DFT results

## CaZr(AsO4)2 in I-4m2, #119
hybrid DFT (HSE06) results
magnetic moment: 0.00 μB/atom

## GeSbS in C2/m, #12
HSE06 with spin-orbit coupling results
inversion energy by HSE06 (negative if inverted): 1.32 eV
band gap by HSE06 with spin-orbit coupling: 0.67 eV
topological band gap by HSE06: 0.00 eV

## Ga3SiCN3 in Pmn21
DFT (r2SCAN) results
shear modulus: 133 GPa
Young's modulus: 328 GPa

## Ni5Zn2Sn in Cmmm, #65
DFT (r2SCAN) results
volume: 12.2 Å³/atom